First-principles data

1T-chromium ditelluride; RPBE (remark: doubtful: it includes the strain energy of another functional's geometry); formation energy -0.20 eV/atom
Ti2CoPtSi2 [P21/m]; DFT (PBEsol); formation energy -0.98 eV/atom
Al4GeO8 [C2/m]; MACE-MPA-0 (machine-learned potential); formation energy -2.86 eV/atom
zinc-blende scandium(III) nitride; DFT (PBEsol); formation energy -1.70 eV/atom [lab value: ScN (Fm-3m): formation enthalpy = -1.48 eV/atom (298 K)]
Mg6SiGe2 [Immm]; DFT (PBE) (remark: doubtful: it includes the strain energy of another functional's geometry); formation energy -0.22 eV/atom
TiNbSi4 [F222]; PET-OMat-S (machine-learned potential); formation energy -0.55 eV/atom
ε-lutetium sesquisulfide; DFT (PBEsol); formation energy -2.04 eV/atom
magnesium titanium trioxide [C2/m]; rSCAN (remark: doubtful: it includes the strain energy of another functional's geometry); formation energy -3.23 eV/atom [lab value: MgTiO3 (R-3): formation enthalpy = -1572.6 kJ/mol (298.15 K, solution calorimetry)]